Calculated properties

## AlCuTeS [No. 24]
r2SCAN+rVV10 results
CBM effective mass: 0.27 m_e

## CaZr4O9 [C2/m]
HSE06 with spin-orbit coupling where it matters, over all directions results
CBM effective mass: 1.32 m_e

## monoclinic Mo3Gd2O12
r2SCAN+U+rVV10, without spin-orbit coupling, over all directions results
CBM effective mass: 2.83 m_e

## CaFe2O4-type La2BaO4
HSE06 with spin-orbit coupling where it matters, over all directions results
CBM effective mass: 0.82 m_e

## NbCu2KS4 [No. 40]
r2SCAN, without spin-orbit coupling, over all directions results
CBM effective mass: 2.43 m_e

## double perovskite WMgBa2O6 [No. 225]
HSE06 with spin-orbit coupling where it matters, over all directions results
CBM effective mass: 1.21 m_e

## delafossite AgInO2 [R-3m]
HSE06 with spin-orbit coupling where it matters, over all directions results
CBM effective mass: 0.33 m_e

## B6P [No. 166], carriers: electrons
HSE06 with spin-orbit coupling where it matters, over all directions results
CBM effective mass: 0.36 m_e

## CdMg2S3 [No. 43]
r2SCAN, without spin-orbit coupling, over all directions results
CBM effective mass: 0.27 m_e

## Al2Si2O7 [No. 15]
r2SCAN+rVV10 results
CBM effective mass: 0.44 m_e

## MgTeO4 [No. 14]
r2SCAN, without spin-orbit coupling, over all directions results
CBM effective mass: 0.46 m_e

## cubic BaSnO3 [Pm-3m]
r2SCAN+rVV10 results
CBM effective mass: 0.20 m_e
experiment: BaSnO3 (Pm-3m): electron mass 0.35 m_e (film, 9e+19 carriers per cm³, La-doped, heteroepitaxial on SrTiO3, IR spectroscopy)